[GAM] iron boride (FeB4) (Pnnm), aluminum-on-boron substitution (6-fold site), substituted fraction x = 1/32 (remark: doubtful: it includes the strain energy of another functional's geometry): substitution energy = 3.7 eV
[LDA] Ge4SSe3 (Cmc2_1), sheet, 1 monolayer: electron effective mass = 0.18 m_e
[SevenNet-0 (machine-learned potential)] Zn3Al2Si3N8 (Pm), oxygen-on-nitrogen substitution (site 6 of 8), substituted fraction x = 1/16: substitution energy = -1.7 eV
[PBEsol] Pd4Au3Al intermetallic (Fmmm): calculated band gap = 0.0 eV
[HSE06+D3(BJ)] ScHCl (R-3m), lutetium-on-scandium substitution, substituted fraction x = 1/8: substitution energy = 0.1 eV
[HSE12s] MgHg2SSe2 (010) (Cmc2_1), 10.9 Å slab: electron affinity = 4.4 eV
[r²SCAN+SOC] Mg4Ir2GeSi (P-6m2), aluminum-on-germanium substitution, substituted fraction x = 1/4: density of states within about 0.4 eV of the Fermi level = 0.301 states/eV per atom
[r²SCAN] monoclinic WO3 (P21/c), Si substituting for W (site 2 of 2), 1 in 8: calculated widest gap near the Fermi level = 0.672 eV, calculated gap between filled and empty levels = 0.672 eV [experiment: undoped WO3 (P21/c): band gap 2.7 eV (indirect)]